| formula | symmetry | method | enthalpy of formation [eV/atom] |
|---|---|---|---|
| Rh₂CdGa₃ | #69 | PBEsol | -0.41 |
| ordered InAs₀.₇₅Sb₀.₂₅ | #160 | MS-B86bl | -0.19 |